Computed values

Task: estimate the r2SCAN + T-matrix and Boltzmann transport result for a Cu-on-C substitution in 3C-CSi (space group F-43m) (q = +3, Cu displaced from the lattice site on relaxation, similar to a vacancy–interstitial complex, without phonon–carrier scattering) (remark: this method missed its lab check on dopants that give free carriers; the defect's scattering is probably a little low; may not be converged in the phonon mesh; rough, as it's largely extrapolated to long waves).
Answer: phonon thermal conductivity at 300 K and a defect density of 1 × 10²¹ cm⁻³ 66.8 W/(m K)